Computed values

At the HISS level, IrCu₄Ag (space group P3m1) ([11-20] axis strained by +3%, remaining dimensions unchanged) shows a theoretical VBM–CBM gap of 0.00 eV.
At the TM level, SbAs3Te6 (space group P21/m) (+3.6% biaxial strain in the (001) plane) shows a theoretical VBM–CBM gap of 0.33 eV.
At the r2SCAN+rVV10 level, Sn3HfSSe7 (space group Cm) shows a theoretical VBM–CBM gap of 0.20 eV.
According to HSE12, Pt5Al7 (space group Amm2) has a theoretical VBM–CBM gap of 0.00 eV.
At the HSE06 level, Ba2Fe2O5 (space group P4/mmm) (remark: not the ground state; doubtful) shows a theoretical VBM–CBM gap of 0.21 eV.
At the r2SCAN+D3(BJ) level, HfSnPtSe6 (space group R3) (at 1 GPa) shows a theoretical VBM–CBM gap of 0.78 eV.
According to r2SCAN+D3(BJ), MgVI₄ (space group P2/m) has a theoretical VBM–CBM gap of 2.00 eV.
At the r2SCAN level, Co₃Ni (space group I4/mmm) (ε_[110] = -1%, uniaxial) shows a theoretical VBM–CBM gap of 0.00 eV.